Within LAK on r2SCAN geometries, a Zn atom (bonded to 5 O; 3.39 Å from the defect) at an O vacancy (charge +2; the missing O was bonded to 2 In, 1 Ga and 1 Zn; nearest metals Ga at 2.2 Å, Zn at 2.4 Å, In at 2.4 Å, In at 3.0 Å and Zn at 3.4 Å) in amorphous InGaZnO4 (remark: such values missed their lab check; a learned potential made the glass) is found to have a quadrupole coupling C_Q of ⁶⁷Zn of 15.3 MHz.